DFT results

We ran DFT-r2SCAN on yttrium-site magnesium in BiO2Y2 (space group I4/mmm, no. 139) (1 in 10) and found that its density of states within about 0.4 eV of the Fermi level is 0.129 states/eV per atom.
We ran HSEsol on zinc-site gallium in Cu3Zn (space group I4/mmm, no. 139) (1 in 9) and found that its density of states within about 0.4 eV of the Fermi level is 0.217 states/eV per atom.
When the neutral platinum vacancy in Ga4PtRu3 (space group R-3m, no. 166) (32-atom cell) is calculated with DFT-PBEsol, the density of states within about 0.4 eV of the Fermi level is 0.471 states/eV per atom.
We ran DFT-PBEsol on Al substituting for Mg (site 2 of 3) in Ba2Mg3Si4 (space group C2/m) (8.33% Al) and found that its density of states within about 0.4 eV of the Fermi level is 0.311 states/eV per atom.
When the neutral magnesium vacancy in BCoMg (space group P4/nmm, no. 129) (24-atom cell) is calculated with r2SCAN+rVV10, the density of states within about 0.4 eV of the Fermi level is 0.350 states/eV per atom.
When PSn6Te11Y18 (space group C2, no. 5) is calculated with r2SCAN+SOC, the density of states within about 0.4 eV of the Fermi level is 0.290 states/eV per atom.
We ran r2SCAN+SOC on a neutral Zr vacancy (3-fold site) in Zr8N2O (space group C2/m) (33-atom cell) and found that its density of states within about 0.4 eV of the Fermi level is 0.653 states/eV per atom.
We ran DFT-r2SCAN on neutral strontium on the zinc site in IrO5SrZn (space group C2/c, no. 15) (32-atom cell) (remark: doubtful) and found that its density of states within about 0.4 eV of the Fermi level is 0.202 states/eV per atom, its spin polarisation near the Fermi level is 28.66 % and its net spin moment of the cell is 11.96 μB.
We ran mBEEF on Ag2Ga6La4PdPt7 (space group I-42m, no. 121) and found that its density of states within about 0.4 eV of the Fermi level is 0.509 states/eV per atom.
We ran GFN1-xTB (tight binding) on niobium-site nickel in Nb3S4 (space group P6_3/m, no. 176) (1 in 12) and found that its density of states within about 0.4 eV of the Fermi level is 1.065 states/eV per atom.
We ran r2SCAN-L on InLa3O (space group R-3m, no. 166) and found that its density of states within about 0.4 eV of the Fermi level is 0.720 states/eV per atom.
When a neutral arsenic self-interstitial in AsHf4PSb2 (space group P-3m1, no. 164) (32-atom cell) is calculated with DFT-HSE06, the density of states within about 0.4 eV of the Fermi level is 0.278 states/eV per atom.
We ran DFT (LDA) on WNi6Ga (space group P4/mmm) and found that its density of states within about 0.4 eV of the Fermi level is 0.739 states/eV per atom.
When the neutral tantalum vacancy in Ni3Ta (space group P6_3/mmc, no. 194) (24-atom cell) is calculated with mBEEF, the density of states within about 0.4 eV of the Fermi level is 0.491 states/eV per atom.
When gallium-site indium (8-fold site) in Ga9Ir2Y3 (space group C2/m, no. 12) (1 in 18) is calculated with HSE12, the density of states within about 0.4 eV of the Fermi level is 0.211 states/eV per atom.
When GaZnZr4 (space group P4/mcc, no. 124) is calculated with DFT-r2SCAN, the density of states within about 0.4 eV of the Fermi level is 1.107 states/eV per atom.